According to DFT-r2SCAN, orthorhombic AgBSSe (I212121) has a computed band gap of 2.1 eV.
According to PBEsol+U, tetragonal Gd2BiO2 (I4/mmm) (uniaxial strain ∥ [001]: -0.5%) has a density of states within about 0.2 eV of the Fermi energy of 0.126 states/eV per atom, a spin polarisation in the vicinity of the Fermi level of -0.81 % and a maximum spin magnetic moment on a single atom of 6.856 Bohr magnetons.